DFT results

[r2SCAN meta-GGA] TiSi (Pnma), I(i) center, other low-energy position, I in place of a host Si pushed off-site, I neighbors Ti ×7 and Si ×3, I offset 0.24 Å from the nearest regular Si lattice site (remark: not checked against measurements; the lowest interstitial has a host atom off its site, which may take a high barrier to reach; the small cell strains the interstitial, raising its energy): energy relative to the most stable r2SCAN site (I with 7 Ti and 4 Si neighbors, host Si displaced off the lattice sites) excluding zero-point energy = 0.12 eV
[r2SCAN meta-GGA] AlTi (P4/mmm), He(i) center, another low-energy site, He with 2 Ti and 2 Al neighbors, 1.57 Å from the nearest ideal Ti lattice position (remark: not checked against measurements; run without spin, though r2SCAN would give the crystal moments): ZPE-uncorrected site energy measured from the r2SCAN-preferred helium site (coordination of 1 Ti and 4 Al) = 0.07 eV
[PBEsol on rescaled r2SCAN geometries] Ni3Si (Pm-3m), Cl(i) center, alternative low-energy site, Cl coordinated by 6 Ni and 2 Si, 1.24 Å from the nearest ideal Ni position, with host Ni displaced off-lattice (remark: not checked against measurements; the small cell strains the interstitial, raising its energy): ZPE-uncorrected site energy measured from the r2SCAN-preferred chlorine site (6-fold coordinated by nickel) = 0.02 eV
[r2SCAN meta-GGA] Ta2N (P-31m), interstitial Ar, another low site, Ar next to 6 Ta and 8 N, 2.16 Å from the nearest ideal Ta site (remark: not checked against measurements; the lowest interstitial has a host atom off its site, which may take a high barrier to reach): energy above the r2SCAN most stable configuration, Ar neighboured by 6 Ta and 6 N with host Ta shifted from its lattice positions, ZPE not included = 0.21 eV
[r2SCAN meta-GGA] IrSi (Pnma), I(i) center, other low-energy position, I in place of a host Si pushed off-site, I neighbors Ir ×6 and Si ×3, I offset 0.13 Å from the nearest regular Si lattice site (remark: not checked against measurements; the lowest interstitial has a host atom off its site, which may take a high barrier to reach; the small cell strains the interstitial, raising its energy): energy relative to the most stable r2SCAN site (I with 6 Ir and 3 Si neighbors, host Si displaced off the lattice sites) excluding zero-point energy = 0.10 eV
[PBEsol on rescaled r2SCAN geometries] AlTiN2 (I41/amd), P(i) center, other low-lying configuration, P substitutes for a kicked-out N, surrounded by 3 Al, 3 Ti, 2 N, distorted N sublattice, 0.08 Å off nearest ideal N site (remark: not checked against measurements; the small cell strains the interstitial, raising its energy): energy above the r2SCAN-preferred site, which has P next to 3 Al, 3 Ti and 2 N with host N pushed off the lattice sites, without zero-point energy = 0.10 eV
[r2SCAN+rVV10 on rescaled r2SCAN geometries] MoN (Pnma), P(i) center, other low-energy position, P in place of a host N pushed off-site, P neighbors Mo ×6 and N ×7, P offset 0.07 Å from the nearest regular N lattice site (remark: not checked against measurements; the small cell strains the interstitial, raising its energy): energy relative to the most stable r2SCAN site (P with 6 Mo and 7 N neighbors, host N displaced off the lattice sites) excluding zero-point energy = 0.06 eV
[r2SCAN+rVV10 on rescaled r2SCAN geometries] Mo3Si (Pm-3n), interstitial P, another low site, P next to 1 Si and 5 Mo, 1.42 Å from the nearest ideal Si site (remark: not checked against measurements): energy above the r2SCAN most stable configuration, P neighboured by 1 Si and 3 Mo with host Si shifted from its lattice positions, ZPE not included = 0.00 eV
[r2SCAN+rVV10 on rescaled r2SCAN geometries] RhSi (Pnma), interstitial P, another low site, P takes a site of Si and pushes that atom out, P next to 6 Rh and 2 Si, host Si displaced off the lattice sites, 0.07 Å from the nearest ideal Si site (remark: not checked against measurements; the lowest interstitial has a host atom off its site, which may take a high barrier to reach): energy relative to the most stable r2SCAN site (P with 6 Rh and 2 Si neighbors, host Si displaced off the lattice sites) excluding zero-point energy = 0.01 eV
[r2SCAN+rVV10 on rescaled r2SCAN geometries] Pd (Fm-3m), Ar(i) center, another low-energy site, Ar kicks out an Pd and takes its site, Ar next to 13 Pd, host Pd displaced off lattice sites, 0.06 Å from the nearest ideal Pd site (remark: not checked against measurements; run without spin, though r2SCAN would give the crystal moments; the small cell strains the interstitial, raising its energy): energy relative to r2SCAN's most stable site (Ar next to 13 Pd, host Pd displaced off the lattice sites), without zero-point energy = 0.07 eV
[r2SCAN meta-GGA] TaN (P-62m), S(i) center, other low-energy position, S in place of a host N pushed off-site, S neighbors Ta ×5 and N ×3, S offset 0.20 Å from the nearest regular N lattice site (remark: not checked against measurements; the small cell strains the interstitial, raising its energy): energy relative to the most stable r2SCAN site (S with 5 Ta and 6 N neighbors, host N displaced off the lattice sites) excluding zero-point energy = 0.01 eV